DFT results

## Rh (111), bare, reaction Hf(NMe2)4 → C8H23HfN4* + H* (by C-H scission; Hf(NMe2)4 = tetrakis(dimethylamido)hafnium) at a full inhibitor layer of butanethiol (bound by BuSH → C4H9S* + ½ H2; 7.0 per nm²), less one molecule per cell,, 0.99 nm² cell, gas at 10 Pa
transition-state theory on optB88-vdW//r2SCAN+rVV10 results
remark: not checked against measurements; a surface atom is drawn up, over an unknown barrier; from a constrained structure, not a true saddle; its electronic state is in doubt; r2SCAN+rVV10's magnetism here may be an artefact; the final products' energy is unknown; the reference layer relaxed to a lower form; with estimated vibrations
log10 of the net rate per site in s⁻¹ at 150 °C, for this reaction in the absence of competing ones: -45.2
log10 of the net rate per site in s⁻¹ at 250 °C, for this reaction in the absence of competing ones: -37.9
log10 of the net rate per site in s⁻¹ at 350 °C, for this reaction in the absence of competing ones: -32.9

## Cu (111), bare, reaction NiCp2 → C10H9Ni* + H* (by C-H scission; NiCp2 = bis(cyclopentadienyl)nickel) at a full inhibitor layer of aniline (bound by aniline → C6H6N* + ½ H2; 5.4 per nm²), 1.48 nm² cell, gas at 10 Pa
transition-state theory on r2SCAN+rVV10 results
remark: not checked against measurements; a surface atom is drawn up, over an unknown barrier; from a constrained structure, not a true saddle; its electronic state is in doubt; the final products' energy is unknown; with estimated vibrations
log10 of the net rate per site in s⁻¹ at 150 °C, for this reaction in the absence of competing ones: -31.9
log10 of the net rate per site in s⁻¹ at 250 °C, for this reaction in the absence of competing ones: -25.8
log10 of the net rate per site in s⁻¹ at 350 °C, for this reaction in the absence of competing ones: -21.5

## W (110), bare, reaction [C4H9S]* + Al(iBu)3 → iBu* + [C4H9S]Al(iBu)2 (Al(iBu)3 = triisobutylaluminium) at a full inhibitor layer of butanethiol (bound by BuSH → C4H9S* + ½ H2; 6.1 per nm²), less one molecule per cell,, 1.48 nm² cell
r2SCAN+rVV10 results
remark: not checked against measurements; from a constrained structure, not a true saddle; the reference layer relaxed to a lower form
TS energy relative to separated reactants: 3.62 eV
activation barrier relative to the adsorbed state: 4.34 eV

## Mo (110), bare, reaction MoO2Cl2 → MoO2Cl* + Cl* at a full inhibitor layer of 1,3-diisopropylimidazol-2-ylidene (bound by IiPr → C9H15N2* + ½ H2; 2.0 per nm²), less one molecule per cell,, 1.54 nm² cell
r2SCAN+rVV10 results
remark: not checked against measurements
final-state energy with products adsorbed, relative to reactants at infinite separation: -5.32 eV

## Ru (0001), bare, reaction Hf(OtBu)4 → Hf(OtBu)3* + OtBu* (Hf(OtBu)4 = tetrakis(tert-butoxo)hafnium) at a full inhibitor layer of (dimethylamino)trimethylsilane (bound by SiMe3(NMe2) → SiC5H14N* + ½ H2; 1.9 per nm²), 1.57 nm² cell, gas at 10 Pa
transition-state theory on rev-vdW-DF2//r2SCAN+rVV10 results
remark: not checked against measurements; from a constrained structure, not a true saddle; the inhibitors move aside, over an unknown barrier; with estimated vibrations
lg(k/s⁻¹) for the reaction starting from the adsorbed state, 250 °C: -19.3

## clean TiN (100) facet, trimethylindium adsorbed on a full inhibitor layer of butanethiol (bound by BuSH → C4H9S* + ½ H2; 5.6 per nm²), 1.78 nm² cell, gas at 10 Pa
transition-state theory on rev-vdW-DF2//r2SCAN+rVV10 results
remark: not checked against measurements; its electronic state is in doubt; the reference layer relaxed to a lower form; with estimated vibrations
base-10 logarithm of the equilibrium fractional coverage of the intact adsorbate at 250 °C, without reactions: -9.9

## a-HfO$_{2}$ (6.7 OH/nm²), reaction Hf(NMe2)4 → HfC8H24N4(H)* (in which the surface's O-H bond parts, with what it took from the surface in brackets; Hf(NMe2)4 = tetrakis(dimethylamido)hafnium) at a full inhibitor layer of benzotriazole (bound by benzotriazole + OH* → C6H4N3* + H2O; 4.2 per nm²), 1.19 nm² cell
r2SCAN+rVV10 results
remark: not checked against measurements; a product has no bond to the surface, and might desorb; includes a rearrangement of the surface; one patch of a glass that a learned potential made; other bonds change too; the inhibitors move aside, over an unknown barrier
final-state energy with products adsorbed, relative to reactants at infinite separation: -1.03 eV

## a-SiO$_{2}$ (4.1 OH/nm²), reaction [C6H5O3P]H* + MoO2Cl2 → [C6H5O3P]MoO2Cl* + HCl at a full inhibitor layer of phenylphosphonic acid (bound by PhPO3H2 + OH* → PC6H6O3* + H2O; 3.4 per nm²), 1.45 nm² cell, gas at 10 Pa
transition-state theory on HSE06-D3(BJ)//r2SCAN+rVV10 results
remark: not checked against measurements; one patch of a glass that a learned potential made; the slab has a lower form; with estimated vibrations
log10 of the net rate per site in s⁻¹ at 250 °C, for this reaction in the absence of competing ones: -2.4
log10 of the net rate per site in s⁻¹ at 400 °C, for this reaction in the absence of competing ones: -2.0
log10 of the net rate per site in s⁻¹ at 550 °C, for this reaction in the absence of competing ones: -1.8

## bare c-TaN(100) (distorted), MoCl5 adsorbed on a full inhibitor layer of butylphosphonic acid (bound by BuPO3H2 → PC4H10O3* + ½ H2; 5.2 per nm²), 1.54 nm² cell
transition-state theory on r2SCAN+rVV10 results
remark: not checked against measurements; each molecule is taken to wait as the bound ion; its electronic state is in doubt; the adsorbed precursor is ionized, so this holds only at about one per cell; the ideal slab's distortion is peculiar to this cell; with estimated vibrations
Arrhenius desorption activation energy of the intact molecule at 400 °C: 2.05 eV
log10 of the attempt frequency for molecular desorption in s⁻¹ at 400 °C: 16.8
lg(k$_{des}$/s⁻¹), molecular desorption, T = 250 °C: -3.0
lg(k$_{des}$/s⁻¹), molecular desorption, T = 400 °C: 1.5
lg(k$_{des}$/s⁻¹), molecular desorption, T = 550 °C: 4.3

## a-Al$_{2}$O$_{3}$ (7.2 OH/nm²), reaction O-H* + SiCl4 → O-SiCl3* + HCl, 1.11 nm² cell
ωB97M-V//r2SCAN+rVV10 results
remark: r2SCAN+rVV10 missed its lab check on barriers; a lower path may exist; an adduct forms first, over the path's highest saddle; one patch of a glass that a learned potential made; the slab has a lower form
transition-state energy of an earlier step on adsorption (relative to the separated reactants): -0.54 eV

## Ge(100)-2×1:H, with a single H on every dimer atom, bis(ethylcyclopentadienyl)ruthenium adsorbed, 1.28 nm² cell
r2SCAN+rVV10 results
shortest Ru–H distance between the molecule and the surface (Ru in the molecule, H in the surface): 3.03 Å

## Si0.5Ge0.5(100), with OH on each dimer's Si and H on its Ge, on alternate sides of the row, tetrakis(dimethylamido)hafnium adsorbed, 1.22 nm² cell
transition-state theory on optB88-vdW//r2SCAN+rVV10 results
remark: not checked against measurements; one random arrangement of the alloy
lg(k$_{des}$/s⁻¹), molecular desorption, T = 150 °C: 11.1

## a-Si$_{3}$N$_{4}$ with an areal density of 4.3 per nm² for NH$_{2}$ and 4.3 per nm² for NH, reaction [C8H17O3P]H* + MoO2Cl2 → [C8H17O3P]MoO2Cl* + HCl at a full inhibitor layer of octylphosphonic acid (bound by OctPO3H2 + NH2* → PC8H18O3* + NH3; 4.3 per nm²), less one molecule per cell,, 1.16 nm² cell, gas at 10 Pa
transition-state theory on ωB97M-V//r2SCAN+rVV10 results
remark: not checked against measurements; an unconfirmed saddle; its edge-sharing tetrahedra may be unusually reactive; one patch of a glass that a learned potential made; the reference layer relaxed to a lower form; the slab has a lower form; with estimated vibrations
Arrhenius activation energy referenced to the adsorbed state at 400 °C: 0.41 eV
lg(k/s⁻¹) for the reaction starting from the adsorbed state, 400 °C: 8.6
log10 of the reactive sticking coefficient at 400 °C: -4.5

## H/Si(110) (1 H on each first-layer Si), reaction Si-H* + Ge2H6 → Si-GeH3* + GeH4, 1.25 nm² cell, gas at 10 Pa
transition-state theory on optB88-vdW//r2SCAN+rVV10 results
remark: r2SCAN+rVV10 missed its lab check on sticking probabilities; a lower path may exist; with estimated vibrations
Arrhenius activation energy referenced to the adsorbed state at 250 °C: 2.25 eV
lg(k/s⁻¹) for the reaction starting from the adsorbed state, 250 °C: -9.5
log10 of the reactive sticking coefficient at 250 °C: -22.5